{"compound": "Sr2Cu2ZnO2S2", "space_group": "I4/mmm", "system": "neutral missing Sr atom, Sr-rich", "method": "DFT (r2SCAN)", "formation energy before geometry optimization [eV]": 6.04, "change in total magnetic moment [Bohr magnetons]": 0.0}
{"compound": "SrMgPt (001)", "space_group": "Pnma", "system": "outermost layer Sr, subsurface Pt", "method": "DFT (r2SCAN)", "isotropic surface stress f (tensile positive) [N/m]": 0.7}
{"compound": "IrSbTe", "space_group": "P213", "system": "Te vacancy", "method": "r2SCAN with HSE06 band edges", "remark": "further charges may be stable", "number of unpaired electrons in the +2 charge state": 0.00, "number of unpaired electrons in the +1 charge state": 1, "number of unpaired electrons in the 0 charge state": 0.00}
{"compound": "NiPt2O6", "space_group": "P-31m", "method": "DFT (r2SCAN)", "calculated energy gap E_g in the insulating spin channel [eV]": 1.91}
{"compound": "InGa2As3", "space_group": "Cc", "system": "neutral missing As atom, Wyckoff 4a, (x, y, z) = (0.36, 0.41, 0.11), As-rich chemical potentials", "method": "r2SCAN+rVV10", "formation energy before geometry optimization [eV]": 3.48}
{"compound": "SrCa5O6", "space_group": "C2/m", "system": "missing Sr atom", "method": "hybrid DFT (HSE06)", "trap level E_t − E_v (−1/−2) [eV]": 0.86, "trap depth E_c − E_t (−1/−2) [eV]": 4.34}
{"compound": "L-LiTa3O8 (10-1)", "system": "outermost layer O, subsurface 2 O and O, from the bulk band edges", "method": "hybrid DFT (HSE06)", "VBM depth below vacuum [eV]": 10.00}
{"compound": "ZnxCr1−xO (x = 0.875)", "space_group": "P63mc", "system": "configurationally random alloy", "method": "DFT (r2SCAN)", "average magnitude of the local Cr spin moment (atomic spheres) [Bohr magnetons]": 2.79}